DFT results

Formula; Case; Method; Remark; Isotropic ¹⁷O HFCC [MHz]; ¹⁷O anisotropic hfi parameter (A∥ − a)/2 [MHz]; ¹⁷O quadrupole coupling constant [MHz]; Spin density integrated over the atom's Voronoi cell [electrons]
m-HfO2; complex formed by Sn incorporated on the Hf sublattice and C incorporated on the O sublattice (SnHf–CO), charge +1, spin 1/2, on the O site with 3 Hf at a mean 2.08 Å, about C1 symmetry, nucleus: O with 4 Hf at 2.11 to 2.25 Å, 2.7 Å from the atom with the most spin; PBEsol on HSE06 geometries; this charge is never the stable one; -8.43; -3.20; -0.75; 0.023